the (10-10) Cu3 Ir1 surface in No. 194 (13.4 Å film) was studied in HISS, where its DOS within ~0.2 eV of E<sub>F</sub> equals 0.446 states/eV per atom.